First-principles data

DFT (r2SCAN) predicts that LiSr4B3N6 (Im-3m) has an ion-clamped dielectric constant (r²SCAN) of 3.89.
DFT (r2SCAN) gives matlockite-type calcium fluorobromide an ion-clamped dielectric constant (r²SCAN) of 3.00.
DFT (r2SCAN) predicts that K4CdBeO4 (I222) has an ion-clamped dielectric constant (r²SCAN) of 3.10.
DFT (r2SCAN) gives TlZnCl3 (P63/mmc) an ion-clamped dielectric constant (r²SCAN) of 3.87.
DFT (r2SCAN) predicts that Zn2HfTiN4 (Pm) has an ion-clamped dielectric constant (r²SCAN) of 8.73.
DFT (r2SCAN) gives BaSr(CO3)2 (P2_1/m) an ion-clamped dielectric constant (r²SCAN) of 2.68.
DFT (r2SCAN) gives ZnGa2ZrN4 (R3m) an ion-clamped dielectric constant (r²SCAN) of 6.82.
DFT (r2SCAN) gives CdI2-type MgI2 (P-3m1) an ion-clamped dielectric constant (r²SCAN) of 3.97.
DFT (r2SCAN) predicts that ZnAl2Se4 (I-4) has an ion-clamped dielectric constant (r²SCAN) of 5.64.
DFT (r2SCAN) predicts that Na9(N3)Cl8 (C2/m) has an ion-clamped dielectric constant (r²SCAN) of 2.40.
DFT (r2SCAN) gives rhombohedral perovskite cesium germanium trichloride an ion-clamped dielectric constant (r²SCAN) of 3.91.
DFT (r2SCAN) gives Ca2BeF6 (C2/c) an ion-clamped dielectric constant (r²SCAN) of 2.18.
DFT (r2SCAN) predicts that KCaP (P4/nmm) has an ion-clamped dielectric constant (r²SCAN) of 4.89.
DFT (r2SCAN) gives witherite (BaCO3) (Pnma) an ion-clamped dielectric constant (r²SCAN) of 2.69.
DFT (r2SCAN) gives CuBe2O2F (P6_3/mmc) an ion-clamped dielectric constant (r²SCAN) of 4.64.
DFT (r2SCAN) predicts that barium bromate (Fdd2) has an ion-clamped dielectric constant (r²SCAN) of 2.78.
DFT (r2SCAN) predicts that ZnPtF6 (R-3) has an ion-clamped dielectric constant (r²SCAN) of 3.02.
DFT (r2SCAN) gives LiCuO2 (C2/m) an ion-clamped dielectric constant (r²SCAN) of 6.63.
DFT (r2SCAN) gives ZnSe (P4/nmm) an ion-clamped dielectric constant (r²SCAN) of 6.31. When ZnSe (zincblende, F-43m) is measured, the electronic permittivity is 6.1.
DFT (r2SCAN) gives sodium disilicate (P2_1/c) an ion-clamped dielectric constant (r²SCAN) of 2.30.
DFT (r2SCAN) predicts that CsAuF6 (F-43m) has an ion-clamped dielectric constant (r²SCAN) of 1.93.
DFT (r2SCAN) predicts that K2MgCl4 (I4/mmm) has an ion-clamped dielectric constant (r²SCAN) of 2.45.
DFT (r2SCAN) predicts that Na2WO4 (Fd-3m) has an ion-clamped dielectric constant (r²SCAN) of 2.73.
DFT (r2SCAN) gives Tl6Se2IBr (Pmn2_1) an ion-clamped dielectric constant (r²SCAN) of 9.66.
DFT (r2SCAN) gives K4Ca(CN2)3 (Im-3m) an ion-clamped dielectric constant (r²SCAN) of 2.99.
DFT (r2SCAN) predicts that Cu2CdI4 (I-42m) has an ion-clamped dielectric constant (r²SCAN) of 5.15.
DFT (r2SCAN) gives LiYTiO4 (Pnma) an ion-clamped dielectric constant (r²SCAN) of 3.54.
DFT (r2SCAN) predicts that BaTa2O3(AsO4)2 (R32) has an ion-clamped dielectric constant (r²SCAN) of 3.81.
DFT (r2SCAN) predicts that alpha-sodium aluminate has an ion-clamped dielectric constant (r²SCAN) of 2.78.
DFT (r2SCAN) gives Cs3TlCl4 (Im-3m) an ion-clamped dielectric constant (r²SCAN) of 3.25.
DFT (r2SCAN) predicts that Ca2Al6O11 (P42/mnm) has an ion-clamped dielectric constant (r²SCAN) of 3.25.
DFT (r2SCAN) gives calcium hexaaluminate (P6_3/mmc) an ion-clamped dielectric constant (r²SCAN) of 3.08.